DFT-HSE06 predicts that a (1 0 0) slab of Cs$_2$IrFCl$_5$ [I4mm] (t$_{film}$ = 14.2 Å) has a conduction band minimum below the vacuum level of 5.8 eV.

DFT-HSE06 gives a (11-20) slab of ordered Hg$_{0.4}$Zn$_{0.6}$Se$_{0.6}$Te$_{0.4}$ [R3m] (t$_{film}$ = 6.3 Å) a conduction band minimum below the vacuum level of 3.8 eV.

DFT (LDA) predicts that the (100) surface of KGeNO [Pca21] (11.5 Å film) has a conduction band minimum below the vacuum level of 2.6 eV.

DFT (LDA) predicts that a (0 0 1) slab of CsTl$_2$NbTe$_4$ [I-42m] (t$_{film}$ = 9.0 Å) has a conduction band minimum below the vacuum level of 3.6 eV.

HISS predicts that a (10-10) slab of RbKNaSb [P-3m1] (t$_{film}$ = 14.6 Å) has a conduction band minimum below the vacuum level of 2.3 eV.

N12 predicts that the (11-20) surface of SrZnOTe [P63mc] (8.3 Å film) has a conduction band minimum below the vacuum level of 2.1 eV.

DFT-r2SCAN gives the (100) surface of MgZn5O6 [C2/m] (12.8 Å film) a conduction band minimum below the vacuum level of 3.6 eV.

HSEsol predicts that a sheet of LaFI2 has a conduction band minimum below the vacuum level of 3.4 eV.

EV93 predicts that a (1 0 0) slab of Tl$_2$ZnF$_4$ [I4/mmm] (t$_{film}$ = 8.2 Å) has a conduction band minimum below the vacuum level of 1.7 eV.

DFT-PBEsol gives a (0 1 0) slab of ordered Cd$_{0.25}$Zn$_{0.75}$S [Cm] (t$_{film}$ = 5.8 Å) a conduction band minimum below the vacuum level of 3.7 eV.

HSE12 predicts that a (10-10) slab of CsVI$_3$ [P6$_3$/mmc] (t$_{film}$ = 13.8 Å) (remark: not the ground state) has a conduction band minimum below the vacuum level of 1.4 eV.

DFT-r2SCAN gives a (0 0 1) slab of K$_2$VBr$_6$ [C2/m] (t$_{film}$ = 11.8 Å) a conduction band minimum below the vacuum level of 5.6 eV.